Simulation summary

When Hf₁₀PbSi in C2/m is calculated with LDA (remark: doubtful: it includes the strain energy of another functional's geometry), the formation energy is -0.10 eV per atom.

We ran r²SCAN on ScNbO4 in C2/m and found that its formation energy is -3.35 eV per atom.

We ran PET-OMat-S (machine-learned potential) on CsNaLi₂Te₂ in P4mm and found that its formation energy is -1.03 eV per atom.

When SrBe₂PAs in I4mm is calculated with LAK (remark: doubtful: it includes the strain energy of another functional's geometry), the formation energy is -0.68 eV per atom.

When Al₅P₂AsSb₂ in R3m is calculated with r²SCAN, the formation energy is -0.46 eV per atom.

When In4AuAs5 in Imm2 is calculated with LDA (remark: doubtful: it includes the strain energy of another functional's geometry), the formation energy is -0.06 eV per atom.

We ran HSE06 on NiCu2In in P4/mmm (remark: doubtful: it includes the strain energy of another functional's geometry) and found that its formation energy is -0.06 eV per atom.

When ScSi₂NbO₈ in I-4m2 is calculated with LDA, the formation energy is -3.28 eV per atom.

We ran PET-MAD-S 1.6 (machine-learned potential) on KZnSb in P-6m2 and found that its formation energy is -0.53 eV per atom.

When InHBr in Immm is calculated with LDA (remark: doubtful: it includes the strain energy of another functional's geometry), the formation energy is -0.51 eV per atom.

When ordered Zr₂As₀.₅P₀.₅ in Imma is calculated with MACE-MPA-0 (machine-learned potential), the formation energy is -0.93 eV per atom.

When CsInBr₃ in Imm2 is calculated with r2SCAN+rVV10 (remark: doubtful: it includes the strain energy of another functional's geometry), the formation energy is -1.57 eV per atom.

We ran r²SCAN on Sc₂SnS₄ in C2/m and found that its formation energy is -1.68 eV per atom.

We ran HSE06+D3(BJ) on ordered AlTe₀.₇₅S₀.₂₅ in Cm and found that its formation energy is -0.51 eV per atom.

We ran PET-MAD-S 1.6 (machine-learned potential) on TaV₄ in I4/m and found that its formation energy is 0.01 eV per atom.

We ran r²SCAN on MoRuRhSi in I4/mmm and found that its formation energy is -0.47 eV per atom.

We ran PBEsol on CaRh3SiGe in P-6m2 and found that its formation energy is -0.83 eV per atom.

When PdPt3Te4 in C2/m is calculated with rev-vdW-DF2 (remark: doubtful: it includes the strain energy of another functional's geometry), the formation energy is -0.11 eV per atom.

We ran LDA on SrS2 in I4/mcm and found that its formation energy is -1.74 eV per atom.

When MoTiSe₄ in P-6m2 is calculated with PBEsol (remark: doubtful: it includes the strain energy of another functional's geometry), the formation energy is -0.82 eV per atom.

When LaNi₂SbC in Cmcm is calculated with LDA (remark: doubtful: it includes the strain energy of another functional's geometry), the formation energy is -0.28 eV per atom.

When ordered In₀.₁₂₅Ga₀.₈₇₅Sb in R3m is calculated with r²SCAN, the formation energy is -0.22 eV per atom.

We ran PBEsol on Ca₄SiGeO₈ in F222 and found that its formation energy is -2.87 eV per atom.

When SrSn₂Ge₂ in P-3m1 is calculated with PBEsol, the formation energy is -0.30 eV per atom.